Calculated properties

calcium-ferrite-type CaGa2O4 in Pnma, no. 62 by DFT-HSE06 -> energy of formation -2.3 eV per atom
SrLaCuS3 in Pnma, no. 62 by DFT-HSE06 -> energy of formation -1.9 eV per atom
MgGeTeO6 in P312, no. 149 by DFT-r2SCAN -> energy of formation -1.6 eV per atom
Ti2NbGaH in P4/mmm, no. 123 by DFT-r2SCAN -> energy of formation -0.4 eV per atom